formula; symmetry; functional; E_f [eV atom⁻¹]
ScHCl; R-3m, No. 166; r²SCAN+rVV10; -1.61
LiGdCl4; I4_1/a, No. 88; r²SCAN; -2.42
ScGa(BO3)2; R-3, No. 148; r²SCAN; -2.81
La6Al2GeS14; P3, No. 143; r²SCAN; -2.02